DFT results

compound	symmetry	system	method	remark	result
HfTiCu2Ge4	P4mm	neutral Hf vacancy, 32-atom cell, from the pure elements	DFT-HSE06	doubtful: it includes the strain energy of another functional's geometry	ΔEf 3.77 eV
rhombohedral Mg2Ta2Ir3	R-3m	neutral Ir vacancy (VIr) (11-fold site), 28 atoms/cell	DFT-r2SCAN	-	density of electronic states g(E) within roughly 0.4 eV on either side of the Fermi level 0.394 states/eV per atom
YSb4Te7	P-3m1	neutral H interstitial, 36-atom cell	r2SCAN+D3(BJ)	-	maximum atomic displacement in the host lattice 0.716 Å
tetragonal SrIn8	I4/mmm	-	DFT-PBEsol	-	a 9.800 Å; lattice parameter c 4.981 Å